Computed values

rev-vdW-DF2 gives the reaction RuCl2(CO)3* + SiH3* → RuCl(CO)3* + SiH3Cl* on Ru/Si-terminated CsCl-type RuSi(110) (remark: this method missed its lab check; a lower path, on which other bonds change too, may exist; a much lower path may exist) an E_act vs. separately adsorbed reactants of 1.57 eV.
HSE06 on r2SCAN geometries predicts that a Zn atom (bonded to 4 O at 1.88 to 2.08 Å) in amorphous oxide of Ga and Zn in the atomic ratio 1:1 (defect-free, quenched sample 1) (remark: such values missed their lab check; a learned potential made the glass) has a C_Q(⁶⁷Zn) of 37.7 MHz.
PBE0-D3(BJ)//ωB97X-D3(BJ) predicts that the gas-phase ion-pair formation e⁻ + GaMe(OiPr) → GaMe⁺ + OiPr⁻ + e⁻ (remark: not checked against measurements) has a thermodynamic threshold (T = 0 K) of 8.40 eV.
r2SCAN + one-dimensional multiphonon theory with HSE06 coupling predicts that a nearest-neighbor Ge_Ga–H_i pair in wurtzite gallium nitride [P6_3mc] (net spin 1 μB at charge +1 and 0 μB at charge 0, in a metastable form at charge 0) (remark: one charge is never the lowest (negative U); the pair isn't bound at some charges; other routes probably dominate; such values missed their lab check badly, and real capture can be far faster) has a hole trapping cross-section at 300 K, direct multiphonon mechanism, trap charge 0 before capture of 5.1e-22 cm².
LAK on r2SCAN geometries gives an In atom (bonded to 5 O; to 6 O without the defect; 3.42 Å from the defect) at interstitial H (charge +1; as a hydroxyl; nearest metals In at 2.6 Å, In at 2.6 Å, In at 2.7 Å, Ga at 2.8 Å and Ga at 2.9 Å) in amorphous phase of In-Ga-Zn-O with 3:1:2 cation stoichiometry (remark: such values missed their lab check, which had only other elements; a learned potential made the glass) a nuclear quadrupole interaction constant C_Q(¹¹⁵In) of 219 MHz.
RPBE//r2SCAN+rVV10 gives the reaction Sr* + F* + CH3OH(g) → Sr(OCH3)* + HF(g) at a top Sr atom (originally bonded to 7 F) on SrF2(111) (1.29 nm² cell) (remark: not checked against measurements) an energy change on ligand uptake of 1.00 eV.
transition-state theory on r2SCAN+rVV10 predicts that the reaction [C2H3O2]* + Ru(EtCp)(dmpd) → dmpd* + [C2H3O2]Ru(EtCp)* (Ru(EtCp)(dmpd) = (2,4-dimethylpentadienyl)(ethylcyclopentadienyl)ruthenium) at a full inhibitor layer of acetic acid (bound by AcOH → C2H3O2* + ½ H2; 5.6 per nm²), less one molecule per cell, on clean (100)-oriented TiN surface (1.78 nm² cell, gas at 10 Pa) (remark: not checked against measurements; from a constrained structure, not a true saddle; with estimated vibrations) has a log10 A (s⁻¹), reaction from the adsorbed state, 250 °C of 13.6 and a log10[k(250 °C)/s⁻¹] for the adsorbed precursor state reacting of -29.7.
RPBE//r2SCAN+rVV10 gives the removal of one surface atom as H2O(g) on hydroxylated wurtzite ZnO(0001), with 5.6 bridging OH per nm², after adsorbing 3.7 HF per nm² (1.08 nm² cell) (remark: not checked against measurements; a rebuilt layer, which a real surface needn't reach; an upper bound; the polar slab has an unscreened field) a removal energy of the most easily removed site found, with surface species providing any ligands of 0.77 eV.
r2SCAN gives a Zn atom (bonded to 4 O; 3.56 Å from the defect) at an O vacancy holding one H (charge +1; as H on metal; the missing O was bonded to 1 In and 2 Zn; nearest metals Zn at 2.0 Å, Zn at 2.2 Å, In at 2.5 Å, Zn at 3.0 Å and In at 3.1 Å) in amorphous phase of In-Ga-Zn-O with 2:1:3 cation stoichiometry (remark: such values missed their lab check; a learned potential made the glass) a C_Q(⁶⁷Zn) of 20.5 MHz and an EFG asymmetry parameter η of 0.69.
HSE06 on r2SCAN geometries gives phosphorus impurity on a germanium site at a pure-edge Lomer dislocation in Ge (germanium) [Fd-3m] (Burgers vector 1/2⟨110⟩, line along ⟨110⟩, glide plane (001), core structure: 5/7 ring, one defect per 16.1 Å of line) (remark: the same calculation in r2SCAN missed its lab check in Si; an electronic state is unsure; the crystal between the cell's cores is strongly sheared) a binding energy to the dislocation in charge state +1 (positive = attractive) of 0.80 eV.
transition-state theory on rev-vdW-DF2//r2SCAN+rVV10 predicts that (cyclopentadienyl)tris(dimethylamido)hafnium adsorbed on a full inhibitor layer of iodoethane (bound by EtI → C2H5* + I*; 2.7 per nm²), less one molecule per cell, on bare Cu(111) surface (1.48 nm² cell) (remark: not checked against measurements; with estimated vibrations) has an Arrhenius parameter E_a of molecular desorption at 250 °C of 0.84 eV, a lg(k_des/s⁻¹), molecular desorption, T = 150 °C of 9.1, a lg(k_des/s⁻¹), molecular desorption, T = 250 °C of 11.0 and a lg(k_des/s⁻¹), molecular desorption, T = 350 °C of 12.3.
r2SCAN+rVV10 gives the reaction Si-C + H2 → Si-H + H-C of one molecule with one Si-C bond in a-SiC:H with 42 at.% H (modeled as Si40C44H60) (at one 1.89 Å bond picked as typical, with the attacked Si bonded to 4 C, and the leaving C to 2 H and 2 Si at angles of 105°, 107° and 115° to the bond) (remark: the glass is a bond-switching model; the highest of 2 saddles) a calculated E_LUMO − E_HOMO at Γ for the TS cell of 2.79 eV.
HSE06 ΔSCF on r2SCAN+rVV10 geometries gives an O atom (in C2H6AlO3; bonded to 2 O) of the adsorbed product of the step O-AlMe2* + O3 → O-AlMe(CH2-OOOH)* (earlier: AlMe3 monomer binds at O-H and loses Me as CH4) on hydroxylated α-cristobalite SiO2(101) (single silanols, 4.9 OH/nm²) (coverage 0.61 per nm²) (remark: not checked against measurements; the product may have lower forms; less sure, as electrons probably drifted into a level that the hole pulls down) a core-level O 1s binding-energy shift (relative to O bonded to 2 O in gaseous O3) of -6.91 eV.
r2SCAN predicts that Sn at the Σ5 symmetric tilt grain boundary with [001] tilt axis and (210) GB plane in bcc Mo (one solute atom per 0.89 nm²) (remark: not checked against measurements) has an E(solute at its most stable site on either fracture surface) − E(solute on a substitutional site in bulk Mo) of -2.96 eV.
r2SCAN gives Ru7B3 [P6_3mc] (r2SCAN structure) a Sharvin conductance per unit area through the (0001) plane of 0.557 ×10¹⁵ S/m², a Sharvin conductance per unit area through the (10-10) plane of 0.454 ×10¹⁵ S/m², a Sharvin conductance per unit area through the (11-20) plane of 0.456 ×10¹⁵ S/m² and a Sharvin conductance per unit area through the (10-11) plane of 0.545 ×10¹⁵ S/m².
r2SCAN on PBEsol geometries predicts that aluminum atoms randomly occupying copper lattice sites in CuAl [C2/m] (12.0 per 100 lattice sites, or 24% of the Cu sites) has an approximate Al share of the projected DOS at the Fermi level of 39 % and an approximate Cu share of the projected DOS at the Fermi level of 61 %.